crystal	case	method	remark	E(+2/0) − E_V in terms of the 4H-SiC valence band edge [eV]
near-interface O vacancy in polar-face SiO2/4H-SiC interface model 3	in a-SiO2 5.3 Å from interface 1, the Si-face 4H-SiC(0001)/a-SiO2 interface, site bound to 2 Si	r2SCAN	one site in one model; not converged with the cell's size; the same calculation in HSE06 missed its lab check	0.58